Calculated properties

[GGA-PBEsol] Cu2ZnSiSSe3 in Cm, (0 1 0) slab, 3.8 Å slab: surface energy γ = 0.48 J m-2
[HSE06] Ag3AsS4 in Pmn21, (1 0 0) slab, 11.6 Å slab: surface energy γ = 0.23 J m-2
[HSE12s] CaBi2O4 in Fdd2, (0 1 0) slab, 8.9 Å slab (remark: doubtful: it includes the strain energy of another functional's geometry): surface energy γ = 0.31 J m-2
[HSE12s] NbPdSi in P-62m, (10-10) slab, 14.8 Å slab (remark: doubtful: it includes the strain energy of another functional's geometry): surface energy γ = 2.05 J m-2
[HSE06] ZrAuGe2 in P4/nmm, (101) surface, 14.4 Å film (remark: doubtful: it includes the strain energy of another functional's geometry): surface energy γ = 1.37 J m-2
[LDA] In2B2PAs3 in Cm, (0 1 0) slab, 3.7 Å slab (remark: doubtful: it includes the strain energy of another functional's geometry): surface energy γ = 0.38 J m-2
[HSE06] Ag5F4Br in I4/m, (100) surface, 7.8 Å film (remark: doubtful: the cells may differ in a second way, such as a distortion that only some of them made, so their differences needn't come from the stated change): surface energy γ = 0.23 J m-2
[GGA-PBEsol] CoVO4 in Cmcm, (1 1 0) slab, 13.5 Å slab (remark: doubtful): surface energy γ = 1.67 J m-2
[GGA-PBEsol] Co2AgCu in R-3m, (11-20) slab, 5.2 Å slab: surface energy γ = 1.73 J m-2
[r2SCAN+SOC] La2Pd6Sn in P-3m1, (10-11) slab, 7.7 Å slab: surface energy γ = 1.11 J m-2
[r²SCAN] Al2CS in I-42d, (1 1 0) slab, 10.6 Å slab: surface energy γ = 1.63 J m-2
[HISS] SnGeSeTe in Cc, (010) surface, 4.2 Å film (remark: doubtful: it includes the strain energy of another functional's geometry): surface energy γ = 0.13 J m-2